a hexagonal wurtzite Al₀.₆₇Sc₀.₃₃N(0001) slab between the Ti-terminated (111) surfaces of two TiN electrodes shorted together (8 cation planes thick, ordered alloy with zigzag chains of the rarer cation, rock-salt TiN strained to fit the film, single domain, with Ga in place of all the outermost cations at its top interface, polarized away from the top interface, at the interface that the polarization points toward) was studied in r2SCAN+rVV10 (remark: not checked against measurements; the electrode is strained by up to 5.6%; an interface reacted), where its N_contacts/A for Sc(film)–Ti(electrode) equals 25.3 per nm², its minimum distance between Sc in the film and Ti in the electrode equals 2.77 Å, its interatomic distance averaged over Sc(film)···Ti(electrode) contacts equals 3.69 Å, its N_contacts/A for Al(film)–Ti(electrode) equals 21.7 per nm², its minimum distance between Al in the film and Ti in the electrode equals 3.02 Å and its interatomic distance averaged over Al(film)···Ti(electrode) contacts equals 3.04 Å.